DFT results

Compound & System & Method & Remark & Quadrupole coupling constant C_Q of ¹¹⁵In [MHz] \\
\hline
am-InGaZnO4 & In atom (bonded to 5 O and 1 H; to 6 O without the defect; 2.34 Å from the defect) at an O vacancy holding one H (charge +1; as H on metal; the missing O was bonded to 3 In and 1 Zn; nearest metals Zn at 1.8 Å, In at 2.2 Å, In at 2.3 Å, In at 2.5 Å and Zn at 3.0 Å) & HSE06 on r2SCAN geometries & such values missed their lab check, which had only other elements; a learned potential made the glass & -234 \\